Cu_Si substitutional defect at the coincidence-site interface of B20-type CoSi(001) and Ti-terminated TiN(111), one solute per 1.15 nm² of interface, lattice-matched at 6:15 surface cells with a 0° twist, mismatch strain of 1.5% and -2.4% taken up by TiN
functional: RPBE
remark: not checked against measurements; an idealized interface, with no sites tried inside the TiN; the interface was relaxed in a higher electronic state
segregation energy from a substitutional site in bulk CoSi (negative if bound) (most stable site): -0.55 eV